monoclinic hafnium oxide (space group P2₁/c, no. 14), Hᵢ-Sc_Hf complex, charge -1, spin 1/2, about C1 symmetry, nucleus: Hf with 7 O at 2.08 to 2.24 Å, 3.34 Å from the atom with the most spin by DD-PBE0 on HSE06 geometries (remark: this charge is never the stable one) -> net spin on the atom (in its Voronoi cell) 0.115 electrons
4H-SiC (space group P63mc), C on Si's site next to Sc on Si's site, 4H polytype, charge 0, spin 1/2, on the hexagonal site of Si and the quasi-cubic site of Si, about Cs symmetry, nucleus: Si with 4 C at 1.87 to 1.89 Å, 1.87 Å from the atom with the most spin by HSE06 hybrid DFT -> net spin on the atom (in its Voronoi cell) 0.007 electrons, net s spin on the atom (in its PAW sphere) -0.003 electrons, net p spin on the atom (in its PAW sphere) -0.009 electrons, net d spin on the atom (in its PAW sphere) 0.010 electrons